When monoclinic BiHg2O4B (Cm, #8) is calculated with r²SCAN+rVV10, the formation energy per atom is -1.31 eV atom⁻¹. We ran r2SCAN on rhombohedral Bi3Ni13As12 (R-3m, #166) and found that its formation energy per atom is -0.23 eV atom⁻¹.